{"formula": "Hf2ZrVN4", "sg": "Pmmm, #47", "xc": "GGA-PBEsol", "atomic volume [Å³/atom]": 10.9}
{"formula": "cadmium gallate", "sg": "P-42m, #111", "case": "-1.2% biaxial strain in the (001) plane", "xc": "GGA-PBEsol", "atomic volume [Å³/atom]": 13.8}